DFT results

| Formula | Case | Method | Remark | Result |
|---|---|---|---|---|
| a-Ti₀.₃₈Nb₀.₂₉Si₀.₁₇Al₀.₁₆O₂.₀₆ | - | r2SCAN+rVV10 | a learned potential made the glass | Cahill-Pohl minimum thermal conductivity at 300 K 1.1 W/(m K); Cahill-Pohl minimum thermal conductivity at high temperature 1.2 W/(m K); longitudinal speed of sound 5.71 km/s; transverse speed of sound 3.12 km/s |
| non-crystalline Si<sub>0.61</sub>H<sub>0.34</sub>C<sub>0.05</sub> (2.059 g/cc) | - | r2SCAN meta-GGA | a learned potential made the glass | static dielectric constant 14.679 |
| a-Zr-Hf-O (cation ratio Zr:Hf = 92:8) | - | r2SCAN meta-GGA | a learned potential made the glass | static dielectric constant 24.770 |
| amorphous Y39Si37Sr24 oxide | - | HSE06 hybrid DFT | a learned potential made the glass | calculated gap with tail states 5.284 eV |
| amorphous strontium-titanium-oxygen (20 at.% Sr, 20 at.% Ti and 60 at.% O) | sodium in an interstitial position (Naᵢ), averaged over sites, EF = E_VBM, μ_Na from bcc Na | r2SCAN meta-GGA | the same calculation in HSE06 failed its lab check; a learned potential made the glass | formation energy (charge +1) -3.14 eV; formation energy (charge 0) 0.11 eV |
| amorphous zinc indium tin oxide (In/(Zn+In+Sn) = 0.33, Sn/(Zn+In+Sn) = 0.24) | - | r2SCAN+rVV10 | a learned potential made the glass | harmonic heat capacity (100 K) 0.187 J/(g K); harmonic heat capacity (150 K) 0.268 J/(g K); harmonic heat capacity (200 K) 0.329 J/(g K); harmonic heat capacity (250 K) 0.373 J/(g K); harmonic heat capacity (300 K) 0.405 J/(g K); harmonic heat capacity (400 K) 0.444 J/(g K) |
| amorphous Ge12Te49Se39 | - | r2SCAN meta-GGA | a learned potential made the glass | static dielectric constant 22.348 |
| amorphous Si16Se84 | - | a learned potential | - | density 3.624 g/cm³; number density 30.809 atoms/nm³; mean coordination 2.321 |
| a-Nb₀.₆₇Ta₀.₁₄Ga₀.₁Ti₀.₀₉O₂.₃₅ | - | r2SCAN meta-GGA | a learned potential made the glass | static dielectric constant 18.667 |
| a-Zr₀.₅₁Ta₀.₃₄Al₀.₁₅O₂.₁ | - | r2SCAN meta-GGA | a learned potential made the glass | static dielectric constant 19.358 |
| amorphous silicon zirconium oxynitride (Si₀.₉₄Zr₀.₀₆O₀.₀₉₆N₁.₂₇) | - | r2SCAN+rVV10 | a learned potential made the glass | electronic dielectric constant 4.26; static dielectric constant 9.18 |
| a-Zn₀.₅₇Mg₀.₂Ga₀.₁₄Al₀.₀₉O₁.₁₂ | - | r2SCAN+rVV10 | a learned potential made the glass | harmonic heat capacity (500 K) 0.657 J/(g K); harmonic heat capacity (600 K) 0.678 J/(g K) |